{"compound": "Ni3PdSe8", "space_group": "C2/m", "method": "r2SCAN+rVV10", "exfoliation energy (E_exf) [meV/Å²]": 23.3, "E_exf [meV/atom]": 85, "exfoliation energy from a more stable stacking [meV/Å²]": 29.4, "monolayer E_vac − E_VBM [eV]": 5.30}